According to HISS, the (112̄0) hexagonal ordered ScTe₀.₅Se₀.₅ surface (P6̄m2, #187) (film thickness 5.8 Å) has a DOS within ~0.2 eV of EF of 0.366 states/eV per atom.

According to GGA-PBEsol, monoclinic Cd₂MgCaBa₂P₂As₂ (Cm, #8) has an average volume per atom of 25.4 A^3/atom.

At the r2SCAN+SOC level, a Na-on-Cu substitution in B2 CuPd (1/16 substitution) (remark: doubtful: the average over energy may be far from the value at the Fermi level itself, and can even change the other way) shows a DOS within ~0.4 eV of EF of 0.889 states/eV per atom.

At the rev-vdW-DF2 level, Ag substituting for Pb (site 1 of 3) in MgPb3Sn2S6 (P3m1) (1 in 9) (remark: doubtful: it includes the strain energy of another functional's geometry) shows a substitution energy E_sub of 1.33 eV.

At the HISS level, tetragonal Sc₄SiTe₃ (I4/mmm, #139) shows a DOS within ~0.4 eV of EF of 0.338 states/eV per atom.

According to PET-OMat-S (machine-learned potential), TiRuCoGe (F-43m) (remark: without LO-TO splitting) has a top zone-centre optical mode of 242 cm-1.

According to WC, a Cd-on-Mn substitution in monoclinic MnCrV₃ (C2/c, #15) (1/6 substitution) has a DOS within ~0.4 eV of EF of 0.774 states/eV per atom.

At the r²SCAN level, A15 Mo3Sn (Pm-3n) shows a unit-cell parameter a of 5.094 angstrom. As measured, it has a = 5.094 Å (A15).

According to rSCAN, cubic ordered Nb₃Te₀.₅Se₀.₅ (Pm3̄, #200) (remark: doubtful: it includes the strain energy of another functional's geometry) has a formation energy per atom of -0.23 eV atom⁻¹.

According to r2SCAN+SOC, the (101̄0) hexagonal MoHfAs surface (P6̄2m, #189) (film thickness 18.3 Å) has a vacuum work function of 3.98 eV.

According to r2SCAN+D3(BJ), rhombohedral ordered InSbS₁.₅Te₁.₅ (R3m, #160) has a calculated largest gap near EF of 0.526 eV and a calculated E_gap (HOMO-LUMO) of 0.526 eV.

According to HSE, the (112̄0) rhombohedral GaZr₂N surface (R3m, #160) (film thickness 6.4 Å) has a DOS within ~0.2 eV of EF of 0.541 states/eV per atom.

According to PET-OMAD-S (machine-learned potential), the (110) tetragonal BiAu₄Pd₄ surface (I4/mmm, #139) (film thickness 12.3 Å) has a γ_surf of 1.38 J m-2.

According to AM05, a Mo-on-Hf substitution in hexagonal AlFe₃Hf₂ (P6₃/mmc, #194) (1/12 substitution) has a DOS within ~0.4 eV of EF of 0.734 states/eV per atom, a spin polarisation in the vicinity of the Fermi level of 5.21 %, a total magnetization of the cell of 21.43 Bohr magnetons and a maximum spin magnetic moment on a single atom of 1.450 Bohr magnetons.

At the r2SCAN+SOC level, Lu3TlC (Pm-3m) shows a DOS within ~0.4 eV of EF of 0.157 states/eV per atom.

According to r2SCAN+rVV10, a neutral Ta interstitial in trigonal PbTa₂K₃O₉ (P3̄m1, #164) (relative to the pure elements, supercell of 30 atoms) has a formation enthalpy of -4.69 eV.